low quartz SiO2(0001) with 9.7 F per square nanometre, etch step (*O)2SiF2 + Cl(g) → (*O)SiClF2 + *O• (Cl• breaking the Si-O back bond, from the Si side), periodic surface cell, 1.44 nm² in area | rev-vdW-DF2//r2SCAN+rVV10 (remark: not checked against measurements; without the halogen atom's spin-orbit coupling) | adsorption energy before reaction (negative if bound): -0.14 eV | reaction energy (from the separated reactants to the product): 1.06 eV